First-principles data

Formula, System, Functional, Remark, Result
amorphous Al2O3 with 7.2 OH per nm², "reaction O-H* + Mo(NtBu)2(NMe2)2 → O-Mo(NtBu)2(NMe2)* + HNMe2 (Mo(NtBu)2(NMe2)2 = bis(tert-butylimido)bis(dimethylamido)molybdenum) at a full inhibitor layer of aniline (bound by aniline + OH* → C6H6N* + H2O; 4.5 per nm²), less one molecule per cell,, 1.11 nm² cell, gas at 10 Pa", transition-state theory on ωB97M-V//r2SCAN+rVV10, "not checked against measurements; crowded by its periodic images; from a constrained structure, not a true saddle; one patch of a glass that a learned potential made; the slab has a lower form; with estimated vibrations", "log10 k_fwd (k_fwd in s⁻¹, adsorbed reactant) at 250 °C -48.1"
bare Ru(0001), "reaction [C6H5N]H* + Ru(EtCp)(NC4H4) → [C6H5N]Ru(NC4H4)* + EtCpH (Ru(EtCp)(NC4H4) = (ethylcyclopentadienyl)(pyrrolyl)ruthenium) at a full inhibitor layer of aniline (bound by aniline → C6H6N* + ½ H2; 1.9 per nm²), 1.57 nm² cell, gas at 10 Pa", transition-state theory on rev-vdW-DF2//r2SCAN+rVV10, not checked against measurements; a higher saddle may lie on the way; other bonds change too; with estimated vibrations, "log10 k_fwd (k_fwd in s⁻¹, adsorbed reactant) at 250 °C -3.8"
amorphous HfO2 with 6.7 OH per nm², "reaction MoO2Br2 → MoO2Br* + Br*, 1.19 nm² cell, gas at 10 Pa", transition-state theory on HSE06-D3(BJ)//r2SCAN+rVV10, r2SCAN+rVV10 missed its lab check on sticking probabilities; a lower path may exist; one patch of a glass that a learned potential made; other bonds change too; the saddle may be that of another motion; with estimated vibrations, "log10 k_fwd (k_fwd in s⁻¹, adsorbed reactant) at 250 °C 9.1"
amorphous SiO2 film surface with an areal OH density of 4.1/nm², "reaction O-[C3H9Si]* + Ru(EtCp)2 → O-Ru(EtCp)* + [C3H9Si]EtCp (Ru(EtCp)2 = bis(ethylcyclopentadienyl)ruthenium) at a full inhibitor layer of hexamethyldisilazane (bound by SiMe3(NHSiMe3) + H* → SiC3H9* + SiC3H11N; 2.8 per nm²), less one molecule per cell,, cell footprint 1.45 nm², gas pressure set to 10 Pa", transition-state theory on rev-vdW-DF2//r2SCAN+rVV10, "not checked against measurements; a higher saddle may lie on the way; from a constrained structure, not a true saddle; one patch of a glass that a learned potential made; the slab has a lower form; with estimated vibrations", "log10 k_fwd (k_fwd in s⁻¹, adsorbed reactant) at 250 °C -26.0"
pristine W(110), "reaction Hf(MeCp)2Me(OMe) → Hf(MeCp)2(OMe)* + Me* (Hf(MeCp)2Me(OMe) = methoxo(methyl)bis(methylcyclopentadienyl)hafnium) at a full inhibitor layer of acetic acid (bound by AcOH → C2H3O2* + ½ H2; 7.4 per nm²), cell footprint 1.48 nm², gas pressure set to 10 Pa", transition-state theory on optB88-vdW//r2SCAN+rVV10, "not checked against measurements; from a constrained structure, not a true saddle; its electronic state is in doubt; with estimated vibrations", "log10 k_fwd (k_fwd in s⁻¹, adsorbed reactant) at 250 °C -56.8"
a-Si3N4 slab terminated by NH2 (4.3 nm⁻²) and NH (4.3 nm⁻²), "reaction [C5HF6O2]* + Ru(tmm)(CO)3 → [C5HF6O2]Ru(tmm)(CO)2* + CO (Ru(tmm)(CO)3 = tricarbonyl(trimethylenemethane)ruthenium) at a full inhibitor layer of hexafluoroacetylacetone (enol) (bound by Hhfac + NH2* → C5HO2F6* + NH3; 1.7 per nm²), less one molecule per cell,, cell footprint 1.16 nm², gas pressure set to 10 Pa", transition-state theory on optB88-vdW//r2SCAN+rVV10, not checked against measurements; its edge-sharing tetrahedra may be unusually reactive; one patch of a glass that a learned potential made; the slab has a lower form; with estimated vibrations, "log10 k_fwd (k_fwd in s⁻¹, adsorbed reactant) at 250 °C -4.9"
bare TiN(100), "reaction RuO4 → RuO3* + O* at a full inhibitor layer of butanethiol (bound by BuSH → C4H9S* + ½ H2; 5.6 per nm²), 1.78 nm² cell, gas at 10 Pa", transition-state theory on rev-vdW-DF2//r2SCAN+rVV10, "not checked against measurements; a surface atom is drawn up, over an unknown barrier; from a constrained structure, not a true saddle; other bonds change too; the inhibitors move aside, over an unknown barrier; the reference layer relaxed to a lower form; the top may be a constrained point on the way into the layer; with estimated vibrations", "log10 k_fwd (k_fwd in s⁻¹, adsorbed reactant) at 250 °C -3.1"
amorphous Ta2O5 with 4.7 OH per nm², "reaction [C4H9S]* + HfCl4 → Cl* + [C4H9S]HfCl3* at a full inhibitor layer of butanethiol (bound by BuSH + OH* → C4H9S* + H2O; 3.1 per nm²), less one molecule per cell,, 1.27 nm² cell, gas at 10 Pa", transition-state theory on rev-vdW-DF2//r2SCAN+rVV10, not checked against measurements; an unconfirmed saddle; one patch of a glass that a learned potential made; the slab has a lower form; with estimated vibrations, "log10 k_fwd (k_fwd in s⁻¹, adsorbed reactant) at 250 °C 5.4"
Cu2O(100) with 5.6×10¹⁴ cm⁻² bridging OH (copper native oxide model), "reaction HfCl4 → HfCl3* + Cl* (with one of the surface's OH pulled off it and onto the Hf), cell footprint 1.43 nm², gas pressure set to 10 Pa", transition-state theory on rev-vdW-DF2//r2SCAN+rVV10, this method missed its lab check on sticking probabilities; a lower path may exist, "log10 k_fwd (k_fwd in s⁻¹, adsorbed reactant) at 250 °C 8.1"
"a-Si2N2O with NH2, OH and NH surface densities of 1.7, 3.4 and 3.4 nm⁻²", "reaction N-H* + MoF6 → N-MoF5* + HF, cell footprint 1.18 nm², gas pressure set to 10 Pa", transition-state theory on HSE06-D3(BJ)//r2SCAN+rVV10, r2SCAN+rVV10 missed its lab check on sticking probabilities; includes a surface proton's move; its edge-sharing tetrahedra may be unusually reactive; one patch of a glass that a learned potential made; the slab has a lower form; with estimated vibrations, "log10 k_fwd (k_fwd in s⁻¹, adsorbed reactant) at 250 °C 3.0"
pristine Cu(111), "reaction [C2H5O]* + Ru(EtCp)2 → EtCp* + [C2H5O]Ru(EtCp) (Ru(EtCp)2 = bis(ethylcyclopentadienyl)ruthenium) at a full inhibitor layer of ethanol (bound by EtOH → C2H5O* + ½ H2; 4.7 per nm²), cell footprint 1.48 nm², gas pressure set to 10 Pa", transition-state theory on rev-vdW-DF2//r2SCAN+rVV10, "not checked against measurements; from a constrained structure, not a true saddle; with estimated vibrations", "log10 k_fwd (k_fwd in s⁻¹, adsorbed reactant) at 250 °C -6.9"
"Si(100)-2×1:H, with a single H on every dimer atom", "reaction hexyne → C6H10* (in which the surface's Si-Si bond parts; hexyne = 3-hexyne), cell footprint 1.18 nm², gas pressure set to 10 Pa", transition-state theory on rev-vdW-DF2//r2SCAN+rVV10, this method missed its lab check on sticking probabilities; with estimated vibrations, "log10 k_fwd (k_fwd in s⁻¹, adsorbed reactant) at 250 °C -4.9"
amorphous TiO2 film surface with an areal OH density of 4.1/nm², "reaction MoCl5 → MoCl4* + Cl* at a full inhibitor layer of butylphosphonic acid (bound by BuPO3H2 + OH* → PC4H10O3* + H2O; 3.4 per nm²), cell footprint 1.46 nm², gas pressure set to 10 Pa", transition-state theory on rev-vdW-DF2//r2SCAN+rVV10, not checked against measurements; a higher saddle may lie on the way; an unconfirmed saddle; one patch of a glass that a learned potential made; with estimated vibrations, "log10 k_fwd (k_fwd in s⁻¹, adsorbed reactant) at 400 °C 0.0"